rhombohedral Nb2TaC3 (space group R32), -1.5% uniaxial strain along [0001] by DFT (PBEsol) => lowest zone-center optical phonon frequency (negative if imaginary) 161.0 cm^-1